Computed values

formula  space group  system  functional  remark  result  experiment
(100) RhNiAs surface  P4/nmm, tetragonal  5.3 Å film  DFT (r2SCAN)  -  electron work function 4.94 eV  -
Al6SbP2As3  P31m  (10-10) surface, 6.0 Å film  DFT (PBE)  -  calculated band gap 0.87 eV  -
PbCdSSe  P63mc  -  DFT (r2SCAN)  -  volume per atom 28.8 Å3/atom  -
In3GaAs2Sb2  P3m1, trigonal  -  PET-MAD-S 1.6 (machine-learned potential)  -  volume per atom 30.1 Å3/atom  -
(110) MgZrRuGa surface  F-43m, cubic  9.1 Å film  DFT (PBE)  -  electron work function 3.53 eV  -
HfSn3S8  R-3m, rhombohedral  Bi replacing Sn (BiSn), 1 in 6  DFT (r2SCAN)  -  lattice parameter a 7.484 Å; length of lattice vector c 18.06 Å; mean dopant–neighbour distance over the 6 closest atoms 2.720 Å; lattice volume change on a per-atom basis 2.166 %  -
(11-20) WZ AlAs surface  -  4.0 Å film  PBE0@PBE  -  ionization energy 6.53 eV  AlAs (F-43m): ionisation energy 6 eV
hexagonal diamond Sn  P63/mmc, hexagonal  -  DFT (LDA)  -  electronic density of states near the Fermi level (within about 0.4 eV) 0.105 states/eV per atom  -
HfSnS2Se2  P2/m, monoclinic  -  PBE+D3(BJ)  -  average layer spacing d_avg 5.910 Å  -
BiSb3Te6  -  sheet  DFT (PBEsol)  -  ionization energy 5.07 eV  -
Pt2GaSb  Pmn21  (100) surface, 3.8 Å film  DFT (PBE)  doubtful: it includes the strain energy of another functional's geometry  surface formation energy 0.67 J m-2  -
CoNiCu  P3m1, trigonal  -  PET-OMat-S (machine-learned potential)  -  frequency of the lowest Γ-point optical mode (negative values denote imaginary frequencies) 108.2 cm⁻¹  -
Sc3In2N5  C2/m  (100) surface, 18.6 Å film  rev-vdW-DF2  -  electron affinity (EA) 3.89 eV  -
CdTeMoO6  P-421m, tetragonal  -  PBE+D3(BJ)  -  electron effective mass 1.61 mₑ  -
W2S3Te  Pmn21, orthorhombic  2D sheet, 3 layers  PBE+D3(BJ)  doubtful  ionization energy 5.72 eV  -
Sb2Te3  Immm, orthorhombic  -  DFT (PBEsol)  -  lattice parameter a 4.351 Å; lattice constant b 6.224 Å; length of lattice vector c 22.60 Å  -